| Compound | Symmetry | System | Theory | Remark | Result |
|---|---|---|---|---|---|
| Sr₃Bi₂Se₆ | R3̄m | substitutional Sn impurity at the Bi site (SnBi), on 1 of 6 sublattice sites | rVV10 | doubtful: the moment doesn't fit the electron count, so bands are partly filled on this k-mesh | theoretical maximum gap around the Fermi energy 0.381 eV; theoretical gap between the highest occupied and lowest unoccupied levels 0.000 eV |
| VRh₃Ga₂ | P4/mmm | (110) surface, film 8.0 angstroms in thickness | HSE12s | - | workfunction 4.73 eV |